Computed values

Calculations on Zr incorporated on the Al sublattice complexed with Zr incorporated on the Al sublattice in aluminium nitride (charge +1, spin 1/2, about Cs symmetry, nucleus: Al with 4 N at 1.88 to 1.89 Å, 3.19 Å from the atom with the most spin, mean of 2 alike) with DD-PBE0 on HSE06 geometries (remark: the isotropic part lacks core polarization) yield a ²⁷Al isotropic hyperfine coupling constant of 11.4 MHz and a ²⁷Al dipolar hyperfine coupling b (A<sub>∥</sub> = a<sub>iso</sub> + 2b) of 0.66 MHz.
Calculations on Tc incorporated on the Al sublattice in alpha-aluminium oxide (charge -1, spin 1/2, about C3 symmetry, nucleus: Al with 6 O at 1.85 to 2.00 Å, 3.54 Å from the atom with the most spin, mean of 3 alike) with DFT-HSE06 (remark: the isotropic part lacks core polarization) yield a ²⁷Al isotropic hyperfine coupling constant of 3.71 MHz and a ²⁷Al dipolar hyperfine coupling b (A<sub>∥</sub> = a<sub>iso</sub> + 2b) of 0.65 MHz.